Computed values

We ran optB88-vdW on La2Ag17 in R-3m (remark: doubtful: it includes the strain energy of another functional's geometry) and found that its energy of formation is -0.11 eV per atom.

When beta-NaFeO2-type InLiSe2 ((010) in-plane biaxial strain of -3%) is calculated with CHGNet 0.3.0 (machine-learned potential), the volume is 26.9 Å³ per atom.

When Ti2NbVN4 in R3m is calculated with DFT-PBEsol, the volume is 9.4 Å³ per atom.

When trigonal ZnCdTe2 in P3m1, trigonal (P = 3 GPa) is calculated with HSE06@PBE, the theoretical band gap is 1.77 eV.

We ran DFT-HSE06 on tetragonal ZnMgF4 in P-421m, tetragonal and found that its theoretical band gap is 7.10 eV.

We ran PBE+D3(BJ) on monoclinic Sn5S3Se7 in Cm, monoclinic and found that its lattice constant a is 22.96 Å, its lattice constant b is 3.792 Å, its lattice constant c is 8.877 Å, its density is 5.567 g/cm³, its mean distance to the nearest neighbour is 2.655 Å and its β of the conventional cell is 106.5 °.

We ran DFT-PBE on rhombohedral SnLiTeSe in R3m, rhombohedral (fixed AgSnTeSe cell) and found that its mean distance to the nearest neighbour is 2.881 Å and its mean distance from the Li site to its 6 nearest neighbours is 2.914 Å.

We ran DFT-PBEsol on orthorhombic V2TiNbSi4 in Pmmm, orthorhombic and found that its density is 5.386 g/cm³, its mean distance to the nearest neighbour is 2.493 Å, its lattice constant a is 3.411 Å, its lattice constant b is 4.304 Å, its lattice constant c is 7.453 Å and its mean distance from the Nb site to its 12 nearest neighbours is 2.750 Å.